Calculated properties

When In8P2As4BiSb in I-42m is calculated with HSE06 hybrid DFT, the calculated band gap is 0.0 eV.
When 1T-GeS2 in P-3m1 is calculated with r2SCAN+D3(BJ), the calculated band gap is 1.0 eV. When GeS2 (phase not stated) is measured, the band gap is 3.4 eV.